Formula & Space group & Case & Theory & Electron effective mass m* [mₑ] \\
\hline
Al$_5$Sb$_3$Se$_3$ & Pmm2, no. 25 & under uniaxial strain of +2.4% in the [010] direction, other dimensions fixed & r²SCAN+D4 & 0.23 \\
OSeSi & P3$_1$, no. 144 & - & HSE06 hybrid DFT & 0.45 \\
KRb5Ag2Br4 & C2/m & - & HSE06 hybrid DFT & 0.62 \\
AgFr$_3$Na$_2$PSb & R3m, no. 160 & - & r2SCAN meta-GGA & 0.16 \\